Task: estimate the PW91 result for AlBN2 (space group P3m1) (-1.2% biaxial strain in the (0001) plane) (remark: doubtful: it includes the strain energy of another functional's geometry).
Answer: strain-induced change in total energy 4.106 meV per atom

Task: estimate the LDA result for ZrSiO4 (space group P21, #4) (constrained to the ZrTiO4 lattice).
Answer: hole conductivity effective mass (directional harmonic mean) 1.751 m_0

Q: What does PBE give for SnGeSi4N8 (space group Pm, #6) (-3% (001) biaxial strain, out-of-plane dimension fixed)?
A: The nearest-neighbor distance averaged over all atoms is 1.749 Å, the min. Ge–1NN distance is 1.819 Å and the longest Ge bond length in the first coordination shell is 1.842 Å.

Task: estimate the r²SCAN result for Zn2CdMgTe4 (space group P-4m2, #115).
Answer: conduction-band effective mass 0.13 m_0